formula; space group; case; functional; remark; magnetic moment [μ_B/atom]
Fe₃PtNi₂; -; slab model of the (110) surface, ca. 7 Å thick, in the ordered crystal's own setting, outermost Fe sites occupied by Mn; DFT (PBEsol); -; 1.9
Np₂Se₅; P4₂/nmc; -; rVV10; doubtful: the k-mesh, or the interpolation on it, may be too coarse; 0.9
Ag₂MnCr₂S₆(010) slab; C2/m; film thickness 5.1 Å; HISS; -; 0.8
Ni2Ge3O8; C2/m; (100) surface, 14.1 Å film; r2SCAN+rVV10; -; 0.3
MnNiSn; P6₃/mmc; -; r2SCAN+rVV10; -; 1.3
BaMnP2Se8; P-3; -; r2SCAN+rVV10; -; 0.2
IrCo₂Al; -; slab model of the (110) surface, ~7 Å thick, outermost Al replaced by Ag; HSE06 hybrid DFT; -; 1.2
KMnTe2; I-4m2; (100) surface, 6.4 Å film; vdW-DF-C09; -; 1.0
Ti2NiZn5; I4/mmm; (100) surface, 3.8 Å film; HSE06 hybrid DFT; -; 0.4
CrAl; -; slab model of the (110) surface, ~11 Å thick, outermost Al replaced by Ga; r2SCAN meta-GGA; doubtful; 0.3
CrMn₂Ni(110) slab; P4/mmm; film thickness 6.1 Å; DFT (PBEsol); doubtful; 1.1
Cs₂AuMnBr₆(100) slab; I4/mmm; film thickness 7.7 Å; HISS; -; 0.4
LaMoO₄(010) slab; C2/c; film thickness 5.7 Å; r2SCAN meta-GGA; -; 0.2
Fe3Pt2Pd; -; (101) film, about 10 Å thick ({301} on the underlying tetragonal axes); DFT-LDA; -; 1.6
PbCl2-type EuCl₂(010) slab; -; film thickness 6.6 Å; HSE03; -; 2.3
Co₃Pt₂Ni₃; Pmmm; -; r2SCAN meta-GGA; -; 1.1
WCo8; I4/mmm; -; DFT (PBEsol); -; 1.0
Ca2ScOsO6; P21/c; (010) surface, 5.6 Å film; HISS; not the ground state; 0.3
MnAgIn₂Se₄; I4̄2m; -; r2SCAN meta-GGA; -; 0.5
Ru₃Co₂(101̄0) slab; P3̄m1; film thickness 4.6 Å; DFT (PBEsol); -; 0.6
LiFePb₂O₆; -; slab model of the (010) surface, ca. 8 Å thick, in the ordered crystal's own setting, outermost Pb sites occupied by Hf; r2SCAN meta-GGA; -; 0.3
TiHg(110) slab; P4/mmm; film thickness 12.7 Å; MVS; -; 0.7
PrPdGa; Pnma; -; DFT (PBEsol); -; 0.7
FePtCu₂; I4̄m2; -; r2SCAN+rVV10; -; 0.9